| Compound | Space group | Case | Functional | Remark | Result |
|---|---|---|---|---|---|
| *HCOOH → *CHOH + *O on Mo(110) predosed with oxygen to 10.7 atoms nm⁻² | - | simulation cell of 1.12 nm² in the surface plane | optB88-vdW//rev-vdW-DF2 | the same calculation in rev-vdW-DF2 missed its lab check on clean surfaces' barriers; the layer rearranges into a lower form than its reference; the layer has a lower arrangement that the search missed; the barrier may be far too high, as the path may not begin at the reactant's lowest pose; counts from the reactant's rearranged layer; the top may be too high, as its layer is in a higher form than the reactant's | activation barrier from the adsorbed reactant 1.15 eV |
| a-Si4O5N2 | - | reaction Si-N + H2O → Si-OH + H-N of one molecule with one Si-N bond, at one Si–N bond (1.75 Å) chosen for its low-lying transition state, where the attacked Si has 2 O and 2 N neighbors and the leaving N has 3 Si, at 115° and 129° to the bond | r²SCAN+rVV10 | a learned potential made the glass; the attacked bond doesn't fully break | calculated gap of the cell at Γ (at the transition state) 4.85 eV; calculated gap of the cell at Γ (in the product) 4.81 eV |
| wurtzite-type GaN with magnesium substituted on 12.5% and zirconium on 12.5% of the cation sites | - | zero external stress, random alloy modelled by one Ga36Mg6Zr6N48 SQS | r²SCAN+rVV10 | not checked against measurements | electromechanical coupling kt² 8.6 % |
| gaseous Ag(OH) | - | name: hydroxosilver | ωB97M-V//ωB97X-D3(BJ) | - | change in the cation's energy on relaxing from the neutral's geometry -0.24 eV; change in the anion's energy on relaxing from the neutral's geometry -0.08 eV |
| vacuum-separated Hf0.5Zr0.5O2 (101) slab containing 8 cation planes and constructed from the non-centrosymmetric orthorhombic structure (space group Pca2_1) | - | polar axis c, Hf and Zr in alternate planes, at -3% biaxial strain, with 1 × (OH⁻ added on the positive face and H⁺ added on the negative face) per 35 Å² cell | r²SCAN+rVV10 | not checked against measurements | surface energy (mean of both faces, relative to the equally strained crystal and free H2O at 0 K) 1.34 J/m²; energy relative to the bulk monoclinic (P21/c) phase without strain and free H2O at 0 K 480.1 meV per cation; energy of the equally strained crystal that it was cut from relative to the bulk monoclinic (P21/c) phase without strain 117.9 meV per cation |
| monoclinic P21/c Hf0.75Zr0.25O2 with uncompensated V_O on 3.12% of the O sites | - | zero external stress, random alloy modelled by one Hf24Zr8O62 SQS | LDA | not checked against measurements | shortest edge of the pseudocubic cell 5.048 Å; middle edge of the pseudocubic cell 5.156 Å; longest edge of the pseudocubic cell 5.198 Å |
| splitting of the silicon model compound SiH2(SiH3)-SiH3 at the Si-Si bond by the HF2⁻ anion in water | - | 3 added explicit waters, c(etchant) = 1 mol/L, along the associative path | ωB97M-V/SMD//B3LYP-D4 | this method missed its lab check | Gibbs energy of the reactant complex relative to the separated reactants (25 °C) 29.6 kJ/mol; Gibbs energy of the first transition state relative to the separated reactants (Si-F forms and 2 H transfers, 25 °C) 71.5 kJ/mol; Gibbs energy of the first intermediate relative to the separated reactants (adduct, 25 °C) 63.3 kJ/mol; Gibbs energy of the second intermediate relative to the separated reactants (with the bond broken and a new group on the center, 25 °C) 97.9 kJ/mol; Gibbs energy of the third intermediate relative to the separated reactants (with the bond broken and a new group on the center, 25 °C) 96.1 kJ/mol; Gibbs energy of the fourth transition state relative to the separated reactants (2 H transfers, 25 °C) 96.7 kJ/mol |
| amorphous indium gallium zinc oxide with an atomic ratio of In:Ga:Zn = 2:2:1 | - | O atom (bonded to 2 In and 1 Zn; 3.06 Å from the defect) at interstitial H (charge -1; as H on metal; nearest metals Zn at 1.6 Å, In at 2.3 Å, In at 2.6 Å, Ga at 3.4 Å and In at 3.6 Å) | LAK on r²SCAN geometries | such values missed their lab check; a learned potential made the glass; usually not the lowest form at this charge | quadrupole coupling C_Q of ¹⁷O 3.46 MHz |
| Mg-Ta co-doped h-BN-like AlN (25% Mg, 12.5% Ta of cation sites), constrained to be planar | - | zero external stress, random alloy modelled by one Al30Mg12Ta6N48 SQS | PBEsol | not checked against measurements | energy relative to the wurtzite phase 26.4 meV per formula unit |
| polar orthorhombic (space group No. 29) HfO2 co-substituted with La (12.5% of cation sites) and Ge (6.25% of cation sites) plus compensating O-site vacancies (3.12% of O sites) | - | zero external stress, random alloy modelled by one Hf26La4Ge2O62 SQS | r²SCAN+rVV10 | the polar phase is strongly distorted | density 9.499 g/cm³ |
| TiO2 (rutile) | - | (111) film strained 50% of the way to the lattice of SnO2, space group Cc, the ideal rutile cell's axes a ≤ b | LDA | the same calculation in PBEsol on the r2SCAN+rVV10 structure missed its lab check | optical permittivity along a 7.09; optical permittivity along b 7.09; optical permittivity along c 8.71 |
| α-cristobalite SiO2(101) with 4.9 single silanols per nm² | - | surface Si atom (bonded to 4 O; 2.3 Å below the surface's top heavy atom; one of 4 alike) | r²SCAN on r²SCAN+rVV10 geometries | - | Bader charge of Si (ground state) 3.24 e; Bader charge of Si (with the core hole, counting its charge) 3.52 e |
| low-density a-InGaZnO4 (ρ = 5.53 g/cm³) | - | O atom (bonded to 1 Ga and 2 Zn at 1.86 to 1.98 Å), pristine, quenched model 5 | r2SCAN | such values missed their lab check; a learned potential made the glass | quadrupole coupling C_Q of ¹⁷O 4.91 MHz; field-gradient asymmetry η 0.42 |
| the third transition state in the aqueous cleavage of the Si-Si bond of SiHF2-SiH3 (a cluster model of silicon) by OH⁻ | - | 3 further explicit waters, etchant at 1 mol/L, associative path; at this point: 2 H transfers | B3LYP-D4/C-PCM | - | Si-Si distance (bond to the leaving group) 4.555 Å; magnitude of the imaginary frequency 554 cm-1 |
| bare Ag(111) surface | - | ordered monolayer of the thiol C11H24S (R-SH → RS* + ½ H2, R = undecyl), 3.97 molecules/nm², 2 per cell | rev-vdW-DF2 | not checked against measurements; without the metal adatoms that real thiolates bind | reaction energy per molecule (from the uncoated surface and the gas, negative if favourable) -1.55 eV; reaction energy per area (from the uncoated surface and the gas, negative if favourable) -6.1 eV/nm² |
| an α-In2Se3-type monolayer of Ga2S3 | - | relaxed from a polar start, fourfold metal below and sixfold above | HSE06 on r²SCAN+rVV10 geometries | not checked against measurements | calculated band gap 2.75 eV |
| H loss from FSO3H⁺ to give OSFO2⁺ in the gas phase | - | parent molecule: fluorosulfonic acid | ωB97M-V//ωB97X-D3(BJ) | not checked against measurements | dissociation energy at 0 K 5.28 eV |
| hafnon (HfSiO4) | - | In_{i} defect, at the global minimum of its migration energy profile | PBEsol | a rival form or path lies close; not checked against measurements | relaxation volume (charge +3, Fermi level at the valence band top) 17.4 Å³; relaxation volume (charge +3, Fermi level at the conduction band bottom) 28.4 Å³ |
| SiHF2* ⟶ SiF2* + H* at the Si-terminated (011) facet of IrSi (lattice constants b < a < c) | - | - | harmonic transition-state theory on optB88-vdW//rev-vdW-DF2 | the same calculation in rev-vdW-DF2 missed its lab check on barriers; the barrier may be far too high, as the path may not begin at the reactant's lowest pose | log10 of the forward rate constant in s⁻¹ (200 °C) 7.9; log10 of the forward rate constant in s⁻¹ (300 °C) 8.7; log10 of the forward rate constant in s⁻¹ (400 °C) 9.2; log10 of the backward rate constant in s⁻¹ (300 °C, per site at unit coverages) 6.4 |
| the reaction COOH* → CO2* + H* on Co(0001) | - | - | harmonic transition-state theory on RPBE//rev-vdW-DF2 | - | log10 of the forward rate constant in s⁻¹ (200 °C) 4.9; log10 of the forward rate constant in s⁻¹ (300 °C) 6.4; log10 of the forward rate constant in s⁻¹ (400 °C) 7.5; log10 of the backward rate constant in s⁻¹ (300 °C, per site at unit coverages) -2.5 |
| a-HfO2 (6.7 OH/nm²) | - | reaction C3H9OSi* + H* → C3H10OSi at a full inhibitor layer of hexamethyldisilazane (bound by SiMe3(NHSiMe3) + H* → SiC3H9* + SiC3H11N; 2.5 per nm²), lateral cell area: 1.19 nm² | transition-state theory on r²SCAN+rVV10 | this method missed its lab check on layers' densities and losses; one patch of a glass that a learned potential made | log10 of the net rate per site in s⁻¹, ignoring competing reactions (150 °C) -7.8; log10 of the net rate per site in s⁻¹, ignoring competing reactions (250 °C) -2.9; log10 of the net rate per site in s⁻¹, ignoring competing reactions (350 °C) 0.4; log10 of the net rate per site in s⁻¹, ignoring competing reactions (450 °C) 2.8 |
| 4H-SiC | P63mc | interstitial C, net spin 1 μB at charge -1 and 0 μB at charge -2 | HSE06 | - | transition level above valence band (-1/-2) 2.75 eV; transition level below conduction band (-1/-2) 0.39 eV |
| I⁻ production by DEA to gas-phase SiHI with SiH as the neutral fragment | - | - | PBE0-D3(BJ)//ωB97X-D3(BJ) | not checked against measurements | thermochemical threshold energy at 0 K 0.08 eV |
| Ta | Im-3m | isolated [100] wire in vacuum, 0.65 nm in diameter,, 6 atoms per unit cell | PBEsol on rescaled r²SCAN geometries | this method missed its lab check on elements' work functions | work function 3.75 eV |
| SiC (polytype 4H, P63mc) with 7.6×10²⁰ cm⁻³ of P impurities at 1.56% occupancy of the Si sublattice | - | neutral dopant in a periodic supercell, quasi-cubic site with 4 C neighbors, undoped r2SCAN lattice parameters, 3m site symmetry, without SOC | HSE06 on r²SCAN geometries | not checked against measurements; another form is close in energy, and other methods may prefer it | shift of the valence band edge on doping (aligned at the host's cores) -0.021 eV; spectral weight kept by the valence band edge 98 %; share of the valence band edge on P 0.3 %; shift of the conduction band edge on doping (aligned at the host's cores) -0.055 eV; spectral weight kept by the conduction band edge 96 %; share of the conduction band edge on P 2.6 % |
| gas-phase dissociation SiMe2(NCO)⁻ → SiMe2 + NCO⁻ | - | - | ωB97M-V//ωB97X-D3(BJ) | not checked against measurements | dissociation energy at 0 K 2.05 eV |
| aqueous-phase scission of the Si-O linkage by HCl in the Si(CH3)(OH)2-OSiH3 cluster representing a low-κ SiCOH dielectric | - | 3 extra explicit H2O, [preassociated etchant] = 1 M, associative mechanism | r²SCAN-D4/SMD//B3LYP-D4 | this method missed its lab check; the change with temperature is unreliable | log10 of the Eyring rate per bond in s⁻¹ (80 °C, 1 mol/L of preassociated etchant) -2.0 |
| wurtzite AlN with Mg on 25% of the cation sites and Zr on 25% of the cation sites | - | stress-free, one quasi-random Al24Mg12Zr12N48 cell, uniform polarization reversal through the layered hexagonal structure | LDA | the same calculation in r2SCAN+rVV10 missed its lab check; real films switch at far lower fields | intrinsic coercive field from the path's steepest slope (forward) 4.3 MV/cm; intrinsic coercive field from the path's steepest slope (backward) 5.0 MV/cm |
| gas-phase reaction ReO3I → ReO3 + I | - | - | r²SCAN-D4//PBE0-D3(BJ) | - | bond dissociation enthalpy at 298 K 292.7 kJ/mol |
| a (110) superlattice of perovskite SrTiO3 and BaTiO3 | - | 1 and 1 cation planes in turn, stress-free, space group Pm, pseudocubic axes a ≤ b | LDA | the same calculation in r2SCAN+rVV10 missed its lab check; the cell is polar, so this may be a frozen ferroelectric's response; omits the quantum motion that keeps real SrTiO3 non-polar | soft-mode frequency along a 89 cm-1; soft-mode frequency along b 89 cm-1; soft-mode frequency along c 60 cm-1; soft-mode share of the ionic permittivity along a 0.39; soft-mode share of the ionic permittivity along b 0.39; soft-mode share of the ionic permittivity along c 0.94 |
| electron-impact cracking of CH3CF3 gas to CH3CF2⁺ + F + 2e⁻ | - | parent molecule: 1,1,1-trifluoroethane | B2GP-PLYP-D3(BJ)//ωB97X-D3(BJ) | this method's mean absolute error is over its lab check's limit | thermochemical threshold energy at 0 K 13.08 eV |
| gas-phase dissociative ionization e⁻ + TiMeCl3 → TiMeCl2⁺ + Cl + 2 e⁻ | - | - | PBE0-D3(BJ)//ωB97X-D3(BJ) | not checked against measurements | thermochemical threshold energy at 0 K 12.40 eV |